According to r²SCAN, the barium lead selenide BaPbSe2 in P4/mmm has a directionally averaged hole effective mass (harmonic mean) of 0.215 m_0. According to PBEsol, Ag2O5Sc2Se2Sr3 in I4/mmm has a directionally averaged hole effective mass (harmonic mean) of 0.697 m_0, an arithmetic mean of the Voigt and Reuss shear moduli of 46.79 GPa, an aggregate Young's modulus Y (VRH) of 119.8 GPa, an elastic tensor component C11 of 168.9 GPa and an elastic tensor component C12 of 90.46 GPa. According to SCAN, the sodium aluminum oxide NaAlO2 in P63/mmc (with the lattice vectors of AgAlO2) has a directionally averaged hole effective mass (harmonic mean) of 1.091 m_0. According to LDA, Pb7Se6Te in R3m has a directionally averaged hole effective mass (harmonic mean) of 0.572 m_0. According to HSE06, the barium calcium hafnium oxide BaCaHf2O6 in Imm2 (remark: doubtful) has a directionally averaged hole effective mass (harmonic mean) of 2.145 m_0. At the SG4 level, the magnesium mercury sulfide MgHgS2 in C2/m (remark: doubtful) shows a directionally averaged hole effective mass (harmonic mean) of 0.655 m_0. According to BLYP, Br3Cl3Cs2Te in Cm has a directionally averaged hole effective mass (harmonic mean) of 2.414 m_0. At the PBEsol level, the potassium sodium lithium selenide KNaLi2Se2 in P4mm (remark: doubtful) shows a directionally averaged hole effective mass (harmonic mean) of 0.678 m_0. At the LDA level, Br2IIn in C2/m (remark: doubtful) shows a directionally averaged hole effective mass (harmonic mean) of 0.597 m_0. At the mBJ level, the lithium lanthanum aluminum oxide Li2LaAlO4 in I-42m (remark: doubtful) shows a directionally averaged hole effective mass (harmonic mean) of 3.140 m_0. At the r²SCAN level, the rubidium lithium zinc selenide RbLiZnSe2 in I-4m2 (remark: doubtful) shows a directionally averaged hole effective mass (harmonic mean) of 0.677 m_0. At the r²SCAN level, GdYO2F2 in C2/m (remark: doubtful) shows a directionally averaged hole effective mass (harmonic mean) of 3.381 m_0. At the PBEsol level, the scandium tungsten nitride Sc2WN4 in Fddd shows a directionally averaged hole effective mass (harmonic mean) of 0.924 m_0, an arithmetic mean of the Voigt and Reuss shear moduli of 57.66 GPa, an aggregate Young's modulus Y (VRH) of 153.5 GPa, a Poisson's ratio (Voigt–Reuss–Hill average) of 0.331 and an isotropic aggregate V_P of 6.087 km/s. According to r²SCAN, Al2Ga3N3O3 in Pmm2 (remark: doubtful) has a directionally averaged hole effective mass (harmonic mean) of 2.334 m_0. At the WC level, C4Si3Ti in P-4m2 shows a directionally averaged hole effective mass (harmonic mean) of 0.659 m_0. According to MN15-L, GaAlBP3 in Imm2 has a directionally averaged hole effective mass (harmonic mean) of 0.321 m_0. At the r2SCAN+D3(BJ) level, AsMgPSi in I212121 shows a directionally averaged hole effective mass (harmonic mean) of 0.319 m_0. At the HLE17 level, Al3NP2 in P63mc shows a directionally averaged hole effective mass (harmonic mean) of 0.503 m_0. According to LDA, HfO8SiSn2 in Cmm2 has a directionally averaged hole effective mass (harmonic mean) of 1.681 m_0. At the r²SCAN level, the lithium scandium telluride LiScTe2 in P-3m1 shows a directionally averaged hole effective mass (harmonic mean) of 0.293 m_0. At the PBEsol level, Cd3Mg3S4Te2 in P3m1 shows a directionally averaged hole effective mass (harmonic mean) of 0.429 m_0, an arithmetic mean of the Voigt and Reuss shear moduli of 15.17 GPa, an aggregate Young's modulus Y (VRH) of 41.32 GPa, an elastic tensor component C11 of 72.44 GPa and an elastic tensor component C12 of 41.39 GPa. At the r2SCAN+D3(BJ) level, BiSiTe3 in P-31m shows a directionally averaged hole effective mass (harmonic mean) of 0.667 m_0. At the r²SCAN level, the cesium magnesium rhodium chloride CsMgRhCl6 in P312 (remark: doubtful) shows a directionally averaged hole effective mass (harmonic mean) of 5.088 m_0. According to LDA, the rubidium lanthanum yttrium oxide Rb2LaYO4 in P2/m has a directionally averaged hole effective mass (harmonic mean) of 1.026 m_0, an arithmetic mean of the Voigt and Reuss shear moduli of 45.94 GPa, an aggregate Young's modulus Y (VRH) of 117.3 GPa, a highest phonon frequency at q = 0 for the cell used in the calculation of 486.1 cm^-1, a Poisson's ratio (Voigt–Reuss–Hill average) of 0.276 and an isotropic aggregate V_P of 5.185 km/s.